DFT results

| Crystal | Space group | System | Theory | Remark | Result | experimental value |
|---|---|---|---|---|---|---|
| CSi2 | P3m1 | neutral C vacancy (site 2 of 2), 24-atom cell | DFT (LDA) | - | density of states N(E) averaged over approximately EF ± 0.4 eV 0.300 states/eV per atom | - |
| Ni2Pt4Ge3 | Amm2 | - | DFT (r2SCAN) | doubtful: it includes the strain energy of another functional's geometry | E_form -0.30 eV/atom | - |
| (100)-oriented KCuS2 surface | Cmcm | 5.4 Å thin film | PBEsol+D3(BJ) | doubtful: it includes the strain energy of another functional's geometry | surface energy per unit area 0.38 J m⁻² | - |
| Zn2SiO4 | I-42d | substitutional antimony on the zinc site, 1 in every 8 substituted | r2SCAN+D3(BJ) | doubtful: it includes the strain energy of another functional's geometry | substitutional energy 4.16 eV | - |
| TaMo3S8 | P-6m2 | substitutional phosphorus on the sulfur site (site 3 of 4), 1 in every 24 substituted | r2SCAN+D3(BJ) | - | density of states N(E) averaged over approximately EF ± 0.4 eV 0.269 states/eV per atom | - |
| layered LiNbO2 | - | substitutional chlorine on the oxygen site, 1 in every 16 substituted | SevenNet-0+D3(BJ) (machine-learned potential) | - | substitutional energy 2.96 eV | - |
| Ca2NCl | R-3m | substitutional germanium on the nitrogen site, 1 in every 7 substituted | DFT (PBEsol) | - | M_tot per cell 1 Bohr magnetons; maximum site-projected spin moment 0.285 Bohr magnetons | - |
| (010)-oriented TaNbO5 surface | P21/m | 7.7 Å thin film | DFT (PBE) | - | E_vac − E_VBM 6.51 eV | - |
| (11-20)-oriented alpha-NaFeO2-type SrHfN2 surface | - | 6.6 Å thin film | PW91 | doubtful: it includes the strain energy of another functional's geometry | surface energy per unit area 1.42 J m⁻² | - |
| In3Ga3P2Sb4 | P2 | neutral indium antisite on the phosphorus site (site 2 of 2), relative to the pure elements, supercell of 24 atoms | PBE+D3(BJ) | doubtful: it includes the strain energy of another functional's geometry | formation enthalpy 0.98 eV | - |
| HfTiO4 | P21212 | neutral O vacancy (next to 2 Hf and 1 Ti), 24-atom cell | DFT (r2SCAN) | - | calculated width of the largest electronic gap close to EF 2.625 eV; calculated energy gap between occupied and unoccupied states 0.413 eV | HfTiO4 (orthorhombic, Pbcn): optical gap = 3.42 eV (nanostructure, nanocrystalline sputtered film, allowed indirect transition, optical transmission) |
| AgGaTe2 | I-42d | substitutional lead on the silver site, 1 in every 8 substituted | DFT (PBEsol) | - | substitutional energy 1.18 eV | - |